Calculated properties

Ir3Ru (space group P-6m2, no. 187), Pt_Ir defect (next to 12 Ir), 1 in every 27 substituted
functional: r2SCAN+SOC
density of states within about 0.4 eV of the Fermi level: 1.010 states/eV per atom

Cu2NiPt (space group I4/mmm, no. 139)
functional: DFT-PBEsol
remark: doubtful: the cells may be in different spin or electronic states, so their differences needn't come from the stated change
density of states within about 0.4 eV of the Fermi level: 1.369 states/eV per atom

PdPt3W2 (space group Pmm2, no. 25), V_W^{0} defect (next to 4 Pd, 6 Pt and 2 W), 36-atom host supercell
functional: DFT-PBEsol
density of states within about 0.4 eV of the Fermi level: 0.572 states/eV per atom

SnCuCoSc (space group F-43m, no. 216)
functional: DFT (LDA)
remark: doubtful: the cells may differ in a second way, such as a distortion that only some of them made, so their differences needn't come from the stated change
density of states within about 0.4 eV of the Fermi level: 0.734 states/eV per atom

BAl4PSb4 (space group Cm, no. 8)
functional: DFT-r2SCAN
density of states within about 0.4 eV of the Fermi level: 0.034 states/eV per atom

PuGe3 (space group Pm-3m, no. 221)
functional: DFT-r2SCAN
remark: not the ground state
density of states within about 0.4 eV of the Fermi level: 0.876 states/eV per atom
spin polarisation near the Fermi level: 41.98 %
largest spin moment on one atom: 4.899 μB

AlCr2VB4 (space group Pmmm, no. 47), Mn_Cr defect, 1 in every 8 substituted
functional: r2SCAN+SOC
density of states within about 0.4 eV of the Fermi level: 0.355 states/eV per atom

ZnCu6Pt (space group P-6m2, no. 187), Au_Cu defect (site 1 of 2), 1 in every 18 substituted
functional: DFT-r2SCAN
density of states within about 0.4 eV of the Fermi level: 0.328 states/eV per atom

InSn2AgTe4 (space group P2/m, no. 10)
functional: DFT-r2SCAN
density of states within about 0.4 eV of the Fermi level: 0.353 states/eV per atom

ordered Hf0.5Zr0.5NiGe2 (space group P4mm, no. 99), Pt_Ni defect, 1 in every 8 substituted
functional: GAM
density of states within about 0.4 eV of the Fermi level: 0.587 states/eV per atom

Ti6NO (space group R-3, no. 148), F_O defect, 1 in every 4 substituted
functional: DFT-HSE06
density of states within about 0.4 eV of the Fermi level: 0.358 states/eV per atom

Ni4CoFe (space group Pm, no. 6)
functional: AM05
density of states within about 0.4 eV of the Fermi level: 1.062 states/eV per atom
spin polarisation near the Fermi level: -57.19 %
largest spin moment on one atom: 2.706 μB

Nb4WMo3 (space group P4/mmm), Ta substituting for Mo (site 1 of 2), 1 in 12
functional: r2SCAN+rVV10
density of states within about 0.4 eV of the Fermi level: 0.727 states/eV per atom

SrRhGeSi2 (space group I4mm), neutral Ge vacancy, 25-atom cell
functional: DFT-r2SCAN
density of states within about 0.4 eV of the Fermi level: 0.388 states/eV per atom

Al3Ir (space group P6_3/mmc, no. 194), Li_Ir defect, 5.56% Li substitution
functional: DFT-PBEsol
density of states within about 0.4 eV of the Fermi level: 0.239 states/eV per atom

Co4La2Ge3As (space group P4mm, no. 99)
functional: DFT-PBEsol
density of states within about 0.4 eV of the Fermi level: 0.791 states/eV per atom
spin polarisation near the Fermi level: 15.10 %
largest spin moment on one atom: 0.637 μB